DFT results

TaMoSe3Te [P3m1]; rev-vdW-DF2; electronic density of states near the Fermi level (within about 0.4 eV): 0.418 states/eV per atom; DOS spin polarization near E_F: -2.16 %
ordered W0.75Mo0.25Se0.5Te1.5 [Pm], -3% biaxial strain in the (001) plane; rev-vdW-DF2; electronic density of states near the Fermi level (within about 0.4 eV): 0.293 states/eV per atom; E_strained − E_unstrained: 25.73 meV/atom; mean biaxial stress (tension positive): -5.841 GPa
Co1 Nd2 O4 [Fmmm]; GGA-PBEsol (remark: not the ground state; doubtful: the average over energy may be far from the value at the Fermi level itself, and can even change the other way); electronic density of states near the Fermi level (within about 0.4 eV): 1.763 states/eV per atom
Al10 Co2 Cu2 Ir1 [P4mm], +3% biaxial strain in the (001) plane, other dimensions held; GGA-PBEsol; electronic density of states near the Fermi level (within about 0.4 eV): 0.460 states/eV per atom; E_strained − E_unstrained: 19.94 meV/atom
Ba2 Fe3 La1 O9 [P-3m1]; SCAN; electronic density of states near the Fermi level (within about 0.4 eV): 0.222 states/eV per atom; DOS spin polarization near E_F: -12.28 %; largest local magnetic moment (spin contribution): 3.431 Bohr magnetons
Cr3 Hf2 N6 Zr1 [Amm2]; GGA-PBE; electronic density of states near the Fermi level (within about 0.4 eV): 0.299 states/eV per atom; DOS spin polarization near E_F: 7.84 %; largest local magnetic moment (spin contribution): 2.959 Bohr magnetons
lanthanum sesquicarbide [I-43d], +0.8% biaxial strain in the (001) plane; GGA-PBE; electronic density of states near the Fermi level (within about 0.4 eV): 0.670 states/eV per atom; E_strained − E_unstrained: 1.206 meV/atom; mean biaxial stress (tension positive): 1.426 GPa
Mg1 Ni1 S2 [Fd-3m], on the lattice of MnNiS2; rVV10; electronic density of states near the Fermi level (within about 0.4 eV): 0.566 states/eV per atom; DOS spin polarization near E_F: 5.35 %